Calculated properties

aluminum oxyhydroxide (AlO(OH)) (P63mc)
functional: the RPA on parting layers (on PBEsol's orbitals, with r2SCAN+rVV10's spacing and relaxation)
exfoliation energy per unit area at the RPA level: 120.3 meV/Å^2